DFT results

intermetallic Ca₆Pt₅Au (Immm), (001) surface, 14.7 Å thin film by PBEsol → near-Fermi-level density of states (DOS, window half-width ≈ 0.2 eV) 0.208 states/eV per atom
intermetallic CaLa₅Au₆ (Immm) by PBEsol → near-Fermi-level density of states (DOS, window half-width ≈ 0.4 eV) 0.847 states/eV per atom, G_VRH 21.04 GPa, E_Hill 57.34 GPa, Voigt-Reuss-Hill Poisson ratio ν_VRH 0.363, polycrystalline longitudinal elastic wave velocity vl 3.055 km s⁻¹, aggregate shear-wave velocity VS 1.418 km s⁻¹
intermetallic NbIr₄Al₅ (P4/mmm), (101) surface, 8.7 Å thin film by r²SCAN+SOC → work function φ 4.24 eV
3R-TaSe2 (R3m) by TM → near-Fermi-level density of states (DOS, window half-width ≈ 0.4 eV) 0.648 states/eV per atom
intermetallic AuIn₈Bi₂ (C2/m), (001) surface, 14.5 Å thin film by r2SCAN → work function φ 4.05 eV
indium sulfide (In₂S₃) (Cc) by HSE06 → calculated VBM–CBM gap 2.74 eV [experiment: In2S3 (β, I41/amd): band gap = 2.0 eV (direct)]
In3Se2 (R-3m) by HSE12 → near-Fermi-level density of states (DOS, window half-width ≈ 0.2 eV) 0.189 states/eV per atom
cesium sodium vanadium iodide (Cs₂NaVI₆) (P3̄m1), neutral interstitial Cs (Csᵢ), 30-atom supercell, referenced to the pure elements by PBEsol → formation enthalpy -1.38 eV
copper indium aluminum telluride (Cu₂InAlTe₄) (I4̄2m), Ag-for-Cu substitution (AgCu), 6.25% Ag doping by DD-r²SCANH (remark: doubtful: differences from other cells or methods may come from unequal k-meshes, smearings or other settings) → calculated largest spacing between adjacent energy levels near the Fermi level 1.178 eV, calculated HOMO-LUMO energy gap ΔEHL 1.178 eV
barium zirconium tungsten nitride (BaZrWN₄) (P2₁/m), neutral Zr vacancy defect (VZr), 28-atom supercell by PBEsol (remark: doubtful: the cell isn't fully relaxed) → net spin magnetic moment per cell 0.000 μ_B, maximum local spin moment 0.357 μ_B
intermetallic ScZr₂Al (P4/mmm), Hf-for-Zr substitution (HfZr), 12.5% Hf doping by optPBE-vdW → near-Fermi-level density of states (DOS, window half-width ≈ 0.4 eV) 0.984 states/eV per atom
Mg3Au2Ag2 (R-3m) by TASK → near-Fermi-level density of states (DOS, window half-width ≈ 0.2 eV) 0.253 states/eV per atom
Nb₂Se₃Te (P6̄m2), neutral Te vacancy defect (VTe), 36-atom supercell, referenced to the pure elements by PET-OMAD-S (machine-learned potential) (remark: doubtful: it includes the strain energy of another functional's geometry) → formation enthalpy 1.37 eV
Ag₂HgGeS₂Te₂ (C2) by r2SCAN → bulk modulus 43 GPa
Zn7Ga3 (P-1), neutral Zn vacancy (site 3 of 4), 30-atom cell, Ga-rich by N12 (remark: doubtful: it includes the strain energy of another functional's geometry) → formation enthalpy 0.65 eV
calcium cobalt arsenide (CaCo₂As₂) (P4/nmm) by PBEsol → cell parameter a 4.052 Å, lattice parameter c 9.347 Å, density 6.659 g cm⁻³, ⟨dNN⟩ 2.480 Å, minimum interatomic distance 2.315 Å